Computed values

formula	system	theory	remark	interfacial work of adhesion between the TiN and the underlying CoSi [J/m2]
B20 CoSi(001) / TiN(111) / B20 CoSi(001) junction, with 7 atomic planes of Ti-terminated rock-salt TiN	layers given from bottom to top, coincidence supercell of 5:12:5 surface cells, strain ≤ 2.4%, close-packed directions rotated by 7° then 7° from one crystal to the next	PBEsol	the same calculation in r2SCAN missed its lab check; an idealized interface	4.22